{"formula": "ZrHfO4", "sg": "#18", "xc": "PBEsol", "mean atomic volume [Å^3/atom]": 12}
{"formula": "half-Heusler SnAuSc", "sg": "#216", "xc": "MACE-MPA-0 (machine-learned potential)", "Hill shear modulus [GPa]": 34.67, "Hill-averaged Young's modulus [GPa]": 91.22, "single-crystal elastic constant C11 [GPa]": 121.3, "single-crystal elastic constant C12 [GPa]": 62.84, "single-crystal elastic constant C44 [GPa]": 38.85, "ν_VRH": 0.315}